C$_{21}$H$_{15}$NS$_2$ [P$\bar{1}$, No. 2] was studied in HSE, where its calculated band-gap energy equals 2.72 eV.